First-principles data

compound, space group, method, result
Ti2TaC3, Pnma, r2SCAN meta-GGA, unscreened plasma energy of free electrons 5.28 eV; least unscreened plasma energy over polarisations 5.11 eV; lowest plasmon 23.35 eV; sunlight absorbed by an opaque piece 50 %; daylight through a 10 nm film 35 %; width of hyperbolic range 0.00 eV
Fe7Nb(PO4)12, P1, r2SCAN+U, nearest neighbours (P–O) 1.51 Å; nearest neighbours (Fe–O) 1.93 Å; nearest neighbours (Nb–O) 1.94 Å
CaPd7Sb2, I4/mmm, r2SCAN meta-GGA, mean interband ε2 from 800 to 2500 nm 34
CuCr2O6, P-1, r2SCAN meta-GGA, mean field temperature 348 K
C8H8HoNO9, P-1, r2SCAN+rVV10, shear modulus 16.0 GPa; Young's modulus 41.2 GPa; Poisson ratio 0.29; density 2.73 g/cm³; hydrostatic bulk modulus 25.3 GPa; universal anisotropy index 4.0
RaPb3O4, P-62c, r2SCAN meta-GGA, formation energy -1.65 eV/atom
Li3Ca2OsO6, C2/m, HSE06 hybrid DFT, calculated band gap 2.96 eV
CaIrGaSn, Cmc21, r2SCAN meta-GGA, "electrons per atom (filled shells, Sn 5s) 1.4; band centre from the Fermi level (filled shells, Sn 5s) -7.68 eV; electrons per atom (filled shells, Sn 5p) 2.9; band centre from the Fermi level (filled shells, Sn 5p) -3.17 eV"
NaTl2CeI6, R3, HSE06 hybrid DFT, sizes of the largest moments within atomic spheres (Ce) 1.01 μB
Rb2NdPuO6, Fm-3m, r2SCAN meta-GGA, mean electron effective mass 11.00 m_e
ThAgSn, P63/mmc, r2SCAN meta-GGA, mean Bader charge (Th) 1.54 e; mean Bader charge (Ag) -0.68 e; mean Bader charge (Sn) -0.86 e
MgCuGa2, R3m, r2SCAN meta-GGA, states at the Fermi level per eV per atom of its element (Cu 3d) 0.062; states at the Fermi level per eV per atom of its element (Ga 4s) 0.069; states at the Fermi level per eV per atom of its element (Ga 4p) 0.26